Calculated properties

Q: What does r2SCAN+rVV10 give for a shorted capacitor of tetragonal (P4mm) PbZr0.5Ti0.5O3 (001) between Rh-ended RhAl(001) electrodes (17 cation planes thick, ending in (Zr,Ti)O2, ordered alloy, CsCl-type RhAl strained to fit the film, abrupt single-domain model) (remark: not checked against measurements; the electrode is strained by up to 5.2%; carriers spilled into the film in r2SCAN+rVV10, so barriers and fields reflect a pinned band edge, not the interface)?
A: The ratio of the out-of-plane polarization in the middle of the film to that of the bulk is 88 %.

Q: What does r2SCAN+rVV10 give for the short-circuited W(110)/Pca2_1-Hf0.5Zr0.5O2(001)/W(110) heterostructure (8 cation planes, ordered alloy film, bcc W strained in-plane to the film, monodomain with abrupt interfaces, P from cubic fluorite, top electrode's first atomic layer swapped entirely for Ru, down-polarized (away from the top interface)) (remark: not checked against measurements)?
A: The ratio of the out-of-plane polarization in the middle of the film to that of the bulk is 102 %.

Q: What does r2SCAN+rVV10 give for a shorted capacitor of polar (Pca21) Hf0.5Zr0.5O2 (001) between Mo(110) electrodes (8 cation planes thick, ordered alloy, bcc Mo strained to fit the film, abrupt single-domain model, polarization counted from cubic fluorite, with Al in place of the metal of the electrode's first plane at its top interface, polarized toward the top interface) (remark: not checked against measurements)?
A: The ratio of the out-of-plane polarization in the middle of the film to that of the bulk is 83 %.

Q: What does r2SCAN+rVV10 give for a shorted Hf0.5Zr0.5O2 FeCAP (Pca21 phase, (001) orientation) with RuAl(110) on both sides (8 ML (cation planes), ordered, CsCl-type RuAl strained in-plane to the film, sharp interfaces, single domain, cubic-fluorite reference for P, 1/2 extra N per terminal cation at the top interface, P away from the top interface) (remark: not checked against measurements)?
A: The ratio of the out-of-plane polarization in the middle of the film to that of the bulk is 98 %.